1. initially bare Si0.5Ge0.5(100)-p(2×2) with buckled dimers after adsorption of 8.2 Cl per nm², in-plane supercell area: 1.23 nm2: r2SCAN+rVV10 (remark: a rebuilt layer, which a real surface needn't reach; from a provisional projection; one random arrangement of the alloy) average ICOHP of intact back bonds to Ge and Si before modification, for surface Si that bonds to 1 added Cl -5.51 eV, mean ICOHP of the unbroken Si–Ge and Si–Si backbonds after surface modification (surface Si bound to 1 of the added Cl atoms) -5.23 eV